DFT results

An H atom (of a hydroxyl; nearest O at 0.971 and 2.34 Å; its O has Zn at 2.08 Å (which has 4 O), Zn at 2.08 Å (4 O), Zn at 2.23 Å (4 O)) at interstitial H (charge +1; as a hydroxyl; nearest metals Zn at 2.5 Å, Zn at 2.6 Å, Zn at 2.6 Å, Zn at 2.7 Å and Zn at 2.7 Å) in amorphous In-Zn mixed oxide with a molar In-to-Zn ratio of 1:1 was studied in LAK on r2SCAN geometries (remark: such values missed their lab check, which had only other elements; a learned potential made the glass; the structure isn't a minimum in HSE06; includes a lasting rearrangement of the glass), where its C_Q(²H) equals 0.287 MHz and its asymmetry ηQ of the quadrupole coupling tensor equals 0.03.
An H atom (neighbours Zn at 1.74 Å (which has 3 O), In at 1.86 Å (4 O); nearest O at 2.63 and 2.63 Å) at an O vacancy holding one H (charge +1; as H on metal; the missing O was bonded to 1 In and 3 Zn; nearest metals Zn at 1.9 Å, In at 2.1 Å, Zn at 2.3 Å, Zn at 2.8 Å and Zn at 3.2 Å) in amorphous In-Zn mixed oxide with a molar In-to-Zn ratio of 1:3 was studied in r2SCAN (remark: such values missed their lab check, which had only other elements; a learned potential made the glass), where its C_Q(²H) equals 0.061 MHz and its asymmetry ηQ of the quadrupole coupling tensor equals 0.27.
Within r2SCAN, an H atom (of a hydroxyl; nearest O at 1.008 and 1.65 Å; its O has Ga at 1.89 Å (which has 3 O), In at 2.13 Å (6 O)) at an O vacancy holding two H (charge +2; as one H on metal and a hydroxyl; the missing O was bonded to 2 In, 1 Ga and 1 Zn; nearest metals Ga at 1.9 Å, Zn at 2.4 Å, In at 2.7 Å, In at 3.0 Å and In at 3.7 Å) in a-InGaZnO (In:Ga:Zn = 3:2:1) (remark: such values missed their lab check, which had only other elements; a learned potential made the glass) is found to have a C_Q(²H) of 0.176 MHz and an asymmetry ηQ of the quadrupole coupling tensor of 0.09.
An H atom (neighbours In at 1.97 Å (which has 4 O), In at 2.01 Å (5 O); nearest O at 2.77 and 2.91 Å) at an O vacancy holding one H (charge -1; as H on metal; the missing O was bonded to 3 In; nearest metals In at 2.1 Å, In at 2.2 Å, In at 2.4 Å, Ga at 2.9 Å and In at 3.5 Å) in a-InGaZnO (In:Ga:Zn = 10:1:1) was studied in r2SCAN (remark: such values missed their lab check, which had only other elements; a learned potential made the glass; it may ionize in a larger cell; metals trap two of the electrons, and in HSE06 such forms are almost never as stable as charge +1; includes a lasting rearrangement of the glass), where its C_Q(²H) equals 0.041 MHz and its asymmetry ηQ of the quadrupole coupling tensor equals 0.38.
Within LAK on r2SCAN geometries, an H atom (neighbours Ga at 1.63 Å (which has 3 O), Zn at 1.73 Å (2 O); nearest O at 2.49 and 2.73 Å) at an O vacancy holding two H (charge 0; as two H on metals; the missing O was bonded to 1 Ga and 2 Zn; nearest metals Zn at 1.7 Å, Ga at 2.2 Å, Zn at 2.6 Å, Zn at 3.3 Å and Ga at 3.7 Å) in amorphous InGaZnO4 with a low mass density of 5.53 g cm⁻³ (remark: such values missed their lab check, which had only other elements; a learned potential made the glass; includes a lasting rearrangement of the glass) is found to have a C_Q(²H) of 0.082 MHz and an asymmetry ηQ of the quadrupole coupling tensor of 0.26.
An H atom (of a hydroxyl; nearest O at 0.971 and 2.31 Å; its O has Ga at 1.89 Å (which has 4 O), In at 2.28 Å (6 O)) at an O vacancy holding two H (charge +2; as one H on metal and a hydroxyl; the missing O was bonded to 1 In and 2 Ga; nearest metals Ga at 1.8 Å, Ga at 1.9 Å, In at 2.4 Å, Ga at 3.4 Å and In at 3.8 Å) in amorphous In-Ga mixed oxide with a molar In-to-Ga ratio of 1:1 was studied in r2SCAN (remark: such values missed their lab check, which had only other elements; a learned potential made the glass), where its C_Q(²H) equals 0.283 MHz and its asymmetry ηQ of the quadrupole coupling tensor equals 0.05.
An H atom (of a hydroxyl; nearest O at 1.000 and 1.63 Å; its O has In at 2.21 Å (which has 6 O), In at 2.25 Å (5 O), In at 2.37 Å (6 O)) at interstitial H (charge +1; as a hydroxyl; nearest metals Zn at 2.3 Å, In at 2.6 Å, In at 2.7 Å, In at 2.8 Å and In at 2.9 Å) in amorphous In-Ga-Zn oxide (In:Ga:Zn = 5:1:3) was studied in LAK on r2SCAN geometries (remark: such values missed their lab check, which had only other elements; a learned potential made the glass), where its C_Q(²H) equals 0.190 MHz and its asymmetry ηQ of the quadrupole coupling tensor equals 0.05.
Within HSE06 on r2SCAN geometries, an H atom (neighbours In at 1.87 Å (which has 5 O), In at 1.90 Å (5 O); nearest O at 2.52 and 2.54 Å) at interstitial H (charge -1; as H on metal; nearest metals In at 1.9 Å, In at 1.9 Å, In at 2.8 Å, Zn at 3.0 Å and Zn at 3.2 Å) in a-InGaZnO (In:Ga:Zn = 5:1:6) (remark: such values missed their lab check, which had only other elements; a learned potential made the glass; usually not the lowest form at this charge) is found to have a C_Q(²H) of 0.076 MHz and an asymmetry ηQ of the quadrupole coupling tensor of 0.01.
An H atom (of a hydroxyl; nearest O at 0.971 and 2.28 Å; its O has In at 2.17 Å (which has 5 O), In at 2.19 Å (5 O), In at 2.61 Å (6 O)) at an O vacancy holding two H (charge +2; as one H on metal and a hydroxyl; the missing O was bonded to 4 In; nearest metals In at 1.9 Å, In at 2.2 Å, In at 2.3 Å, In at 2.5 Å and In at 3.7 Å) in amorphous In2O3 was studied in HSE06 on r2SCAN geometries (remark: such values missed their lab check, which had only other elements; a learned potential made the glass), where its C_Q(²H) equals 0.289 MHz and its asymmetry ηQ of the quadrupole coupling tensor equals 0.06.
An H atom (of a hydroxyl; nearest O at 0.969 and 2.18 Å; its O has Zn at 1.99 Å (which has 5 O), Zn at 2.01 Å (4 O)) at interstitial H (charge -1; as a hydroxyl; nearest metals Zn at 2.4 Å, Zn at 2.5 Å, Zn at 2.8 Å, In at 2.9 Å and Ga at 2.9 Å) in amorphous In-Ga-Zn oxide (In:Ga:Zn = 1:3:2) was studied in HSE06 on r2SCAN geometries (remark: such values missed their lab check, which had only other elements; a learned potential made the glass; metals trap two of the electrons, and in HSE06 such forms are almost never as stable as charge +1), where its C_Q(²H) equals 0.296 MHz and its asymmetry ηQ of the quadrupole coupling tensor equals 0.01.
Within r2SCAN, an H atom (of a hydroxyl; nearest O at 0.966 and 2.46 Å; its O has Ga at 1.88 Å (which has 4 O), Ga at 2.04 Å (5 O)) at interstitial H (charge -1; as a hydroxyl; nearest metals Ga at 2.5 Å, Ga at 2.6 Å, Ga at 2.9 Å, Ga at 3.0 Å and Zn at 3.2 Å) in a-InGaZnO (In:Ga:Zn = 1:2:1) (remark: such values missed their lab check, which had only other elements; a learned potential made the glass; metals trap two of the electrons, and in HSE06 such forms are almost never as stable as charge +1) is found to have a C_Q(²H) of 0.295 MHz and an asymmetry ηQ of the quadrupole coupling tensor of 0.08.
Within LAK on r2SCAN geometries, an H atom (neighbours Zn at 1.56 Å (which has 3 O); nearest O at 2.53 and 2.73 Å) at an O vacancy holding two H (charge 0; as two H on metals; the missing O was bonded to 2 Ga and 2 Zn; nearest metals Ga at 1.9 Å, Zn at 2.3 Å, Zn at 2.7 Å, Zn at 3.0 Å and Ga at 3.0 Å) in amorphous Ga-Zn mixed oxide with a molar Ga-to-Zn ratio of 1:1 (remark: such values missed their lab check, which had only other elements; a learned potential made the glass) is found to have a C_Q(²H) of 0.072 MHz and an asymmetry ηQ of the quadrupole coupling tensor of 0.04.